| crystal | symmetry | system | functional | remark | result |
|---|---|---|---|---|---|
| La2GaAl2Ge | Amm2 | - | rMS-RPBEl | - | computed energy band gap 0.00 eV |
| CaTe | F-43m | at 1.5 gigapascals | DFT (LDA) | doubtful: it includes the strain energy of another functional's geometry | ΔH relative to the NiAs structure type 405.4 meV atom⁻¹ |